Computed values

formula & space group & system & theory & remark & electron work function [eV] \\
\hline
chromium diphosphide & - & thin film exposing the (100) face, about 7 Å thick, with Mo for the outermost Cr & PBEsol & - & 4.55 \\
MgTiAu4 & P4/mmm & (110) surface, 9.6 Å film & r2SCAN+SOC & - & 4.51 \\
ScPd2Sn & P63/mmc & (10-10) surface, 11.6 Å film & HSE06 & - & 3.80 \\
Ta$_3$TiC$_2$Sn$_2$(11-20) surface & P3m1 & 4.8 Å film & r2SCAN & - & 4.05 \\
RbWCl$_6$(11-20) surface & R-3m & 4.7 Å film & r2SCAN & - & 5.17 \\
IrPtSn$_4$(101) surface & P4/mmm & 3.7 Å film & BLYP & - & 3.69 \\
PbSn2Te3 & Immm & (100) surface, 11.2 Å film & N12 & doubtful & 3.98 \\
Sc$_3$P(010) surface & Pnma & 12.4 Å film & HSE06 & - & 3.22 \\
SrMgZn$_2$Ge$_2$ & - & thin film exposing the (11-20) face, about 9 Å thick (on the ordered crystal's own axes), with In for the outermost Zn & HSE06 & doubtful: this k-mesh is coarse for a metal & 3.96 \\
Ti4Nb2CN5 & C2/m & (100) surface, 9.1 Å film & HSE06 & - & 3.02 \\
LuCuAl & P-62m & (10-10) surface, 18.1 Å film & r2SCAN+SOC & - & 3.49 \\
HfZr$_4$C$_4$(001) surface & I4/m & 9.3 Å film & r2SCAN & - & 3.56 \\
BaCa$_3$Pd(100) surface & I4mm & 5.7 Å film & r2SCAN & - & 2.38 \\
YAu$_2$Ga$_2$(100) surface & P4/nmm & 10.6 Å film & r2SCAN & - & 4.46 \\
RuIr(001) surface & Pmma & 9.4 Å film & PBEsol & - & 5.45 \\
TaRuAu(110) surface & I4mm & 11.7 Å film & r2SCAN & - & 4.79 \\